Calculations on O-site C with added F close to the a-Al$_2$O$_3$/a-InGaZnO$_4$ interface (6.3 Å into the amorphous InGaZnO4 from interface 2) with hybrid DFT (HSE06) (remark: one site in one model; includes a wider rearrangement of the stack; an unsure charge correction; not checked against measurements) yield a passivation reaction energy (negative if exothermic) exchanging atoms with F2 molecules (Fermi level at mid-gap of amorphous InGaZnO4) of -4.48 eV and a passivation reaction energy (negative if exothermic) from HF, releasing 1/2 H2 (Fermi level at mid-gap of amorphous InGaZnO4) of -1.58 eV.

With HISS, we obtain for an O vacancy with added 2 F near the interface of amorphous HfO2 on amorphous InGaZn4O7 (1.8 Å into the amorphous InGaZn4O7 from interface 1) (remark: one site in one model; a lower structure may be missing; not checked against measurements) a passivation reaction energy (negative if exothermic) exchanging atoms with F2 molecules (Fermi level at mid-gap of amorphous InGaZn4O7) of -4.22 eV and a passivation reaction energy (negative if exothermic) from 2 HF, releasing H2 (Fermi level at mid-gap of amorphous InGaZn4O7) of 1.86 eV.